Calculated properties

When Cu thermal ALD process [CuCl]3/Al(CH3)3 on Cu(111) (doses: 10 Pa for 2 s then 100 Pa for 10 s, with 5 s purges) is calculated with a mean-field microkinetic model on optB88-vdW//rev-vdW-DF2 (worse than guessing on published processes) (remark: this model missed its lab check; growth may be false or begin too cold, as the functionals may put it too far downhill; saturation is unsure, as dense layers rebuild the surface; self-limited growth), the net GPC (Cu, 100 °C) is 7.2 atoms/nm².